compound  space group  functional  intrinsic conductivity normalised by the relaxation time τ at 900 K [×10¹⁸ per Ω m s]
ZnCd₂O₃  Imm2, No. 44  HSE06 with spin–orbit coupling  0.0041